DFT results

1. hafnium(IV) oxide (HfO2) (space group No. 29), N replacing O next to an O vacancy defect, charge 0, spin 1/2, on the O site with 3 Hf at a mean 2.10 Å and the O site with 4 Hf at a mean 2.18 Å, about C1 symmetry, nucleus: O with 3 Hf at 2.04 to 2.13 Å, 3.23 Å from the atom with the most spin: r²SCAN on HSE06 geometries (remark: the electron may be partly the host's own; in a test radical the isotropic part was over 25% off the all-electron value) ¹⁷O A_iso -16.4 MHz, anisotropic ¹⁷O hyperfine coupling constant b (A∥ = a + 2b) -4.25 MHz
2. alpha-quartz SiO2 (space group P3221), vacancy of Si next to interstitial H, charge +1, spin 1, about C1 symmetry, nucleus: O with 2 Si at 1.69 to 1.70 Å, part of the defect, 2.87 Å from the atom with the most spin: hybrid DFT (HSE06) ¹⁷O A_iso 1.27 MHz, anisotropic ¹⁷O hyperfine coupling constant b (A∥ = a + 2b) -0.24 MHz, ¹⁷O quadrupole coupling constant -7.65 MHz, EFG asymmetry parameter η 0.12, net unpaired spin inside the atomic Voronoi polyhedron 0.001 electrons